PBEsol on HSE06 geometries run on monoclinic HfO2 (space group P2_1/c), Cu-Sc pair (Cu_i–Sc_Hf), charge +1, spin 1/2, about C1 symmetry, nucleus: Hf with 7 O at 2.04 to 2.27 Å, 3.76 Å from the atom with the most spin finished: net spin on the atom (in its Voronoi cell) = 0.004 electrons
r2SCAN molecular dynamics run on O-modified Cu(111) (1.5 O nm⁻² added to the bare surface), recoil ejection of O from the surface, kick along the outward normal to the O atom, which has 3 O-Cu bonds to the surface and is outermost, 0.66 nm² cell at 0 K, one trajectory after a recoil of 5.02 eV (remark: may be off, as the trajectory didn't conserve energy well) finished: kinetic energy of the O along the normal (at 7.23 fs) = 3.75 eV, kinetic energy of the O along the normal (at 16.52 fs) = 1.80 eV, kinetic energy of the O along the normal (at 30.03 fs) = 0.88 eV, kinetic energy of the O along the normal (at 47.73 fs) = 0.43 eV, kinetic energy of the O along the normal (at 71.73 fs) = 0.19 eV
PBEsol on r2SCAN+rVV10 geometries run on freestanding HfO2 membrane with (100) faces and 6 cation layers, derived from the polar oIII polymorph (Pca2_1), polar axis c, 1×2 cell, bare, doped with 1 Zr for Hf per 51 Å² cell, dopants in the second cation layer (remark: the same calculation in r2SCAN+rVV10 missed its lab check) finished: segregation energy from the film's middle (negative if favorable) = -0.015 eV per Zr
r²SCAN run on nitrogen vacancy with an added sulfur atom near the interface of Si3N4 deposited on the polar faces of GaN, 1.4 Å into the GaN from interface 1, the Ga face, (0001), of GaN against Si3N4 (remark: one site in one model; shallow levels aren't counted) finished: stable charge across the gap of GaN = 1 e